compound & symmetry & case & theory & result \\
\hline
CuAuSr2 & P21/m, No. 11 & La at the Sr position (next to 3 Au and 4 Cu), 1 out of 16 & HSE06 & density of states within about 0.4 eV of the Fermi level 0.480 states/eV per atom \\
CrNb2 & I4/mmm, No. 139 & neutral H interstitial defect, supercell size: 27 atoms & GGA-PBEsol & density of states within about 0.4 eV of the Fermi level 0.990 states/eV per atom \\
ordered Hf0.5Ti1.5Pt9In & I4mm, No. 107 & - & r²SCAN & density of states within about 0.4 eV of the Fermi level 0.391 states/eV per atom; energy of mixing from Ti2Pt9In and Hf2Pt9In in the P4/mmm structure 2.758 meV/atom \\
Ta2Hf2CN3 & P-3m1, No. 164 & - & r²SCAN & density of states within about 0.4 eV of the Fermi level 0.298 states/eV per atom \\
Au5Sn & R32 & Re substituting for Au (next to 10 Au and 2 Sn), 1 in 20 & HSE06 & density of states within about 0.4 eV of the Fermi level 0.313 states/eV per atom \\
Mg4AuCu & I422 & - & r²SCAN & density of states within about 0.4 eV of the Fermi level 0.334 states/eV per atom \\
PtSeTe & P-3m1, No. 164 & neutral Te-on-Pt antisite (next to 3 Se and 3 Te), supercell size: 36 atoms & HSE06+D3(BJ) & density of states within about 0.4 eV of the Fermi level 0.260 states/eV per atom \\
TaZrS2Te2 & P3m1, No. 156 & neutral missing Te atom (next to 3 Ta), supercell size: 24 atoms & optB88-vdW & density of states within about 0.4 eV of the Fermi level 0.417 states/eV per atom \\
InTlIr4U4 & P4/m, No. 83 & - & PBEsol+SOC & density of states within about 0.4 eV of the Fermi level 1.907 states/eV per atom; largest spin moment on one atom 0.557 μB; largest orbital moment on one atom, in size 0.891 μB; energy of mixing from U2Ir2In and U2Ir2Tl in the P4/mbm structure -0.151 meV/atom \\
Pd3MnCa2As4 & P-4m2, No. 115 & neutral Mn-on-Pd antisite (4-fold site), supercell size: 30 atoms & r²SCAN & density of states within about 0.4 eV of the Fermi level 0.311 states/eV per atom; spin polarisation near the Fermi level 6.11 %; net spin moment of the cell 16.81 μB; largest spin moment on one atom 4.183 μB \\
NiRu2Y3 & P4/mmm, No. 123 & neutral Ru-on-Y antisite (8-fold site), supercell size: 24 atoms & r²SCAN & density of states within about 0.4 eV of the Fermi level 0.589 states/eV per atom; spin polarisation near the Fermi level -2.81 %; net spin moment of the cell 3.368 μB; largest spin moment on one atom 1.524 μB \\
SrAl3Si & I4mm & neutral Al vacancy (4-fold site), 45-atom cell & GGA-PBEsol & density of states within about 0.4 eV of the Fermi level 0.370 states/eV per atom \\